Calculated properties

Crystal & Space group & Method & Magnetic moment [μB/atom] \\
\hline
Ti-Mn-Co-Sn compound TiMnCo$_3$Sn$_2$ & R-3m & DFT-r2SCAN & 0.58 \\
thallium copper manganese selenide (TlCuMnSe$_2$) & I-4m2 & DFT-r2SCAN & 0.00 \\
PbLu2Se4 & Cmc21 & HSE06+D3 & 0.00 \\
lithium iron phosphide (Li$_5$Fe$_6$P$_6$) & Cmm2 & DFT-PBEsol & 0.00 \\